formula  symmetry  system  functional  remark  surface energy γ [J m-2]
HfLi2TeO6  Pnn2, No. 34  (112) slab  r²SCAN+rVV10  may be polar  1.45